{"compound": "rhombohedral W3Co3Al2", "space_group": "R32, no. 155", "method": "MACE-MPA-0 (machine-learned potential)", "atomic volume [A^3/atom]": 13.5}
{"compound": "trigonal CaMgAu2Si2", "space_group": "P-3m1, no. 164", "method": "r²SCAN", "atomic volume [A^3/atom]": 19.1}